Simulation summary

SrAg<sub>6</sub>Al<sub>2</sub> (P4/mmm) by r2SCAN => mean atoms-in-molecules (AIM) basin volume for Sr 19.8 Å3, mean atoms-in-molecules (AIM) basin volume for Ag 21.3 Å3, mean atoms-in-molecules (AIM) basin volume for Al 16.8 Å3
CuMgMn<sub>3</sub>O<sub>8</sub> (C2/m) by r²SCAN+U => mean atoms-in-molecules (AIM) basin volume for Cu 9.9 Å3, mean atoms-in-molecules (AIM) basin volume for Mg 4.5 Å3, mean atoms-in-molecules (AIM) basin volume for Mn 6.8 Å3, mean atoms-in-molecules (AIM) basin volume for O 13.5 Å3
Y<sub>2</sub>Pt<sub>3</sub>CuSi<sub>4</sub> (P-4m2) by r2SCAN => mean atoms-in-molecules (AIM) basin volume for Y 14.8 Å3, mean atoms-in-molecules (AIM) basin volume for Pt 25.0 Å3, mean atoms-in-molecules (AIM) basin volume for Cu 13.9 Å3, mean atoms-in-molecules (AIM) basin volume for Si 12.5 Å3
Ti<sub>2</sub>Cr<sub>3</sub>Fe (R-3m) by r2SCAN => mean atoms-in-molecules (AIM) basin volume for Ti 10.6 Å3, mean atoms-in-molecules (AIM) basin volume for Cr 14.4 Å3, mean atoms-in-molecules (AIM) basin volume for Fe 15.7 Å3
ScTiPt<sub>6</sub> (P4/mmm) by r2SCAN => mean atoms-in-molecules (AIM) basin volume for Sc 9.1 Å3, mean atoms-in-molecules (AIM) basin volume for Ti 8.8 Å3, mean atoms-in-molecules (AIM) basin volume for Pt 17.5 Å3
Nb<sub>8</sub>W (I4/mmm) by r2SCAN => mean atoms-in-molecules (AIM) basin volume for Nb 17.4 Å3, mean atoms-in-molecules (AIM) basin volume for W 20.6 Å3
Rb2MnSnSe4 (Fddd) by r²SCAN+rVV10 => mean atoms-in-molecules (AIM) basin volume for Rb 30.3 Å3, mean atoms-in-molecules (AIM) basin volume for Mn 15.5 Å3, mean atoms-in-molecules (AIM) basin volume for Sn 20.4 Å3, mean atoms-in-molecules (AIM) basin volume for Se 40.9 Å3
K<sub>2</sub>NpSnBr<sub>8</sub> (P2/m) by r²SCAN+U => mean atoms-in-molecules (AIM) basin volume for K 22.7 Å3, mean atoms-in-molecules (AIM) basin volume for Np 19.8 Å3, mean atoms-in-molecules (AIM) basin volume for Sn 24.9 Å3, mean atoms-in-molecules (AIM) basin volume for Br 44.1 Å3
Ti5CrFe4 (P4/mmm) by r2SCAN => mean atoms-in-molecules (AIM) basin volume for Ti 9.7 Å3, mean atoms-in-molecules (AIM) basin volume for Cr 16.5 Å3, mean atoms-in-molecules (AIM) basin volume for Fe 16.3 Å3
ScIrZn<sub>2</sub> (I4/mmm) by r2SCAN => mean atoms-in-molecules (AIM) basin volume for Sc 9.8 Å3, mean atoms-in-molecules (AIM) basin volume for Ir 22.9 Å3, mean atoms-in-molecules (AIM) basin volume for Zn 13.9 Å3
CaLaPt8Ga2 (P6/mmm) by r2SCAN => mean atoms-in-molecules (AIM) basin volume for Ca 13.5 Å3, mean atoms-in-molecules (AIM) basin volume for La 20.8 Å3, mean atoms-in-molecules (AIM) basin volume for Pt 20.1 Å3, mean atoms-in-molecules (AIM) basin volume for Ga 11.8 Å3
NiSnAs (Pmn21) by r2SCAN => mean atoms-in-molecules (AIM) basin volume for Ni 13.3 Å3, mean atoms-in-molecules (AIM) basin volume for Sn 21.1 Å3, mean atoms-in-molecules (AIM) basin volume for As 20.3 Å3
Y<sub>4</sub>CoGa<sub>3</sub> (Pmm2) by r2SCAN => mean atoms-in-molecules (AIM) basin volume for Y 18.0 Å3, mean atoms-in-molecules (AIM) basin volume for Co 26.9 Å3, mean atoms-in-molecules (AIM) basin volume for Ga 28.7 Å3
Ca<sub>2</sub>La<sub>4</sub>As<sub>3</sub>N<sub>2</sub> (I4/mmm) by r²SCAN+rVV10 => mean atoms-in-molecules (AIM) basin volume for Ca 16.0 Å3, mean atoms-in-molecules (AIM) basin volume for La 22.1 Å3, mean atoms-in-molecules (AIM) basin volume for As 42.5 Å3, mean atoms-in-molecules (AIM) basin volume for N 17.4 Å3
C<sub>36</sub>H<sub>34</sub>O<sub>4</sub> (P-1) by r²SCAN+rVV10 => mean atoms-in-molecules (AIM) basin volume for C 9.6 Å3, mean atoms-in-molecules (AIM) basin volume for H 6.6 Å3, mean atoms-in-molecules (AIM) basin volume for O 15.9 Å3
C<sub>14</sub>H<sub>14</sub>S<sub>2</sub> (P2<sub>1</sub>) by r²SCAN+rVV10 => mean atoms-in-molecules (AIM) basin volume for C 10.8 Å3, mean atoms-in-molecules (AIM) basin volume for H 6.7 Å3, mean atoms-in-molecules (AIM) basin volume for S 26.5 Å3